DFT results

With PBEsol, we obtain for Ga2AlIn3P6 (P31m) (+1% biaxial strain parallel to (0001)) a conduction-band effective mass of 0.14 m_e.